First-principles data

[RPBE//rev-vdW-DF2] step Ti(CH3)Cl* → TiCl* + CH3* on the (131) surface of C54-TiSi2 (a < b < c) with Si/Ti termination (remark: this method puts whole depositions too far uphill): reaction energy with each species adsorbed separately = 0.83 eV
[one-shot HSE06 on r2SCAN+rVV10 orbitals and geometries] isolated slab with 6 metal-atom layers built from bulk ferroelectric Pca21 ZrO2 in the (010) orientation, polar axis c, 2×1 cell, bare, doped with 2 Al for Zr and 1 O vacancy per 54 Å² cell, dopants in the middle layers (remark: not checked against measurements; the doped film is only metastable; includes a rearrangement of a face): E_sol(Al) w.r.t. α-Al₂O₃ and monoclinic ZrO2 = 0.605 eV per Al
[r2SCAN on HSE06 geometries] silicon-I, defect pair of Au on a lattice site and a Mn interstitial (Au_Si–Mn_i), charge +1, spin 3/2, about C3v symmetry, nucleus: Si with 4 Si at 2.34 to 2.35 Å, 4.84 Å from the atom with the most spin, mean of 3 alike (remark: may be spin-contaminated; sensitive to the k-mesh): spin density integrated over the atom's Voronoi cell = 0.017 electrons
[DD-PBE0 on HSE06 geometries] wurtzite GaN (P63mc), Al on Ga's site next to Ca on Ga's site, charge +1, spin 1, about C1 symmetry, nucleus: Ca with 4 N at 2.19 to 2.27 Å, part of the defect, 2.27 Å from the atom with the most spin: spin density integrated over the atom's Voronoi cell = 0.082 electrons
[hybrid DFT (HSE06)] hafnium oxide (HfO2) (Pca21), Ti incorporated on the Hf sublattice (Ti_Hf), charge -1, spin 1/2, about C1 symmetry, nucleus: O with 2 Hf at 2.02 to 2.10 Å and 1 Ti at 2.10 Å, 2.1 Å from the atom with the most spin (remark: the electron may be partly the host's own): ¹⁷O Fermi contact term = 3.05 MHz, electron–nuclear dipolar coupling constant T for ¹⁷O (A∥ = A_iso + 2T) = -1.41 MHz, ¹⁷O CQ = 1.54 MHz, asymmetry of the EFG tensor = 0.55, spin density integrated over the atom's Voronoi cell = 0.008 electrons, net p-electron spin within the atom's projector augmented-wave sphere = -0.003 electrons
[RPBE//r2SCAN+rVV10] (0001) surface of β-Si3N4 covered with 6.0 Cl/nm² and 6.0 NH/nm², etch step Cl2(g) → Cl (near the surface, with no covalent bond to it) + Cl (on the site's own Si), with the surface's Si-Cl parted, which frees Cl, where Cl isn't free, but shares its unpaired electron with Cl, 2.6 Å away (the first reaction of Cl2 near the Si-N back bond (to *N) of (*N)2(*NH)SiCl), 1.50 nm² cell (remark: r2SCAN+rVV10 missed its lab check on barriers; a spin crossing wasn't calculated; another bond may react more easily; its electronic state is in doubt): energy barrier from the adsorbed state = 3.66 eV, ΔETS (relative to the separated reactants) = 3.81 eV, reverse activation energy = 1.11 eV, highest overall barrier between any state and a later state on the energy profile = 3.81 eV
[BEEF-vdW on rev-vdW-DF2 geometries] clean Pt(111), ordered monolayer of the carboxylic acid C12H24O3 (R-COOH → RCOO* + ½ H2, R = 11-hydroxyundecyl), 3.75 molecules per nm², 1 per cell (remark: this kind of calculation missed its lab check; such changes were mostly too negative): work function shift ΔΦ on coating = -1.51 eV
[DFT (r2SCAN)] In-Ga-Zn oxide (amorphous, 1:3:2 metal atomic ratio), Ga atom (bonded to 5 O; to 4 O without the defect; 3.92 Å from the defect) at an O vacancy with one H 2.1 Å away (charge -1; as H on metal; the missing O was bonded to 1 In, 1 Ga and 1 Zn; the metals nearest to the vacant site are Zn at 1.5 Å, Ga at 1.6 Å, In at 2.4 Å, Ga at 3.1 Å and Zn at 3.3 Å) (remark: such values missed their lab check; a learned potential made the glass; the structure isn't a minimum in HSE06; metals trap two of the electrons, and in HSE06 such forms are almost never as stable as charge +1; the sign means little, as η is near 1): C_Q(⁷¹Ga) = 8.9 MHz, asymmetry ηQ of the quadrupole coupling tensor = 0.91